When hexagonal ordered Ta0.5Nb0.5Pd3 (P-6m2) (-2% biaxial strain parallel to (11-20)) is calculated with WC, the electronic DOS in a window of about ±0.2 eV centered on the Fermi energy is 0.557 states/eV per atom.
We ran hybrid DFT (HSE06) on Ti6CuGa2 (P-62m) and found that its electronic DOS in a window of about ±0.2 eV centered on the Fermi energy is 0.676 states/eV per atom.
We ran DFT (PBEsol) on rhombohedral SSc3 (R-3c) (remark: doubtful: the average over energy may be far from the value at the Fermi level itself, and can even change the other way) and found that its electronic DOS in a window of about ±0.2 eV centered on the Fermi energy is 1.227 states/eV per atom.
When rhombohedral Ga3HfZn3 (R-3m) (-1% biaxial strain parallel to (0001)) is calculated with hybrid DFT (HSE06), the electronic DOS in a window of about ±0.2 eV centered on the Fermi energy is 0.214 states/eV per atom, the energy difference ΔE with respect to the unstrained lattice is 2.504 meV/atom and the half-trace of the in-plane stress tensor (compression negative) is -2.321 GPa.
We ran AM05 on CrRh5 (P4/mmm) (+2.4% uniaxial strain along [100]) and found that its electronic DOS in a window of about ±0.2 eV centered on the Fermi energy is 1.198 states/eV per atom.
We ran DFT (PBEsol) on rhombohedral C3Ga2Hf5 (R-3m) (+1.6% biaxial strain parallel to (10-10)) and found that its electronic DOS in a window of about ±0.2 eV centered on the Fermi energy is 0.259 states/eV per atom, its energy difference ΔE with respect to the unstrained lattice is 8.351 meV/atom and its half-trace of the in-plane stress tensor (compression negative) is 5.385 GPa.
We ran DFT (r2SCAN) on WPd8 (I4/mmm) (+3.6% shear strain between [100] and [001]) and found that its electronic DOS in a window of about ±0.2 eV centered on the Fermi energy is 0.697 states/eV per atom, its energy difference ΔE with respect to the unstrained lattice is 6.135 meV/atom and its shear component of the stress tensor is 3.653 GPa.
When Mo3CrAl2C2 (P3m1) (+4.5% shear strain between [1-100] and [11-20]) is calculated with DFT (PBEsol), the electronic DOS in a window of about ±0.2 eV centered on the Fermi energy is 0.671 states/eV per atom, the energy difference ΔE with respect to the unstrained lattice is 10.48 meV/atom and the shear component of the stress tensor is 5.775 GPa.
When tetragonal Hf2InV (P4/mmm) (+1% biaxial strain in (001), no Poisson relaxation) is calculated with r2SCAN+rVV10, the electronic DOS in a window of about ±0.2 eV centered on the Fermi energy is 0.999 states/eV per atom, the average Fermi velocity is 2.960 10⁵ m/s, the energy difference ΔE with respect to the unstrained lattice is 3.313 meV/atom and the half-trace of the in-plane stress tensor (compression negative) is 2.706 GPa.
When BaMgCu5P2 (P4/mmm) (on the lattice of BaMgNi5P2) is calculated with optPBE-vdW (remark: doubtful), the electronic DOS in a window of about ±0.2 eV centered on the Fermi energy is 0.240 states/eV per atom.
When monoclinic SbSe2Sn (P2_1/m) (-1% biaxial strain parallel to (001)) is calculated with DFT (LDA), the electronic DOS in a window of about ±0.2 eV centered on the Fermi energy is 0.187 states/eV per atom.
We ran DFT (r2SCAN) on CaYB2S6 (R-3) and found that its electronic DOS in a window of about ±0.2 eV centered on the Fermi energy is 0.704 states/eV per atom.
When tetragonal Al3W (I4/mmm) is calculated with WC, the electronic DOS in a window of about ±0.2 eV centered on the Fermi energy is 0.711 states/eV per atom and the average Fermi velocity is 3.644 10⁵ m/s.
When hexagonal AgPbY (P6_3/mmc) is calculated with DFT (PBEsol), the electronic DOS in a window of about ±0.2 eV centered on the Fermi energy is 0.603 states/eV per atom, the shear modulus (VRH average) is 34.53 GPa, the Hill-averaged Young's modulus is 89.18 GPa, the elastic tensor component C11 is 140.6 GPa, the elastic tensor component C12 is 68.45 GPa and the elastic tensor component C13 is 47.15 GPa.
When rhombohedral GeSb (R3m) is calculated with r2SCAN+rVV10, the electronic DOS in a window of about ±0.2 eV centered on the Fermi energy is 0.069 states/eV per atom, the shear modulus (VRH average) is 20.19 GPa, the Hill-averaged Young's modulus is 49.53 GPa, the elastic tensor component C11 is 98.46 GPa, the elastic tensor component C12 is 28.47 GPa and the elastic tensor component C13 is 14.21 GPa.
When tetragonal TaZn8 (I4/mmm) (fixed TaAu8 cell) is calculated with DFT (r2SCAN), the electronic DOS in a window of about ±0.2 eV centered on the Fermi energy is 0.306 states/eV per atom.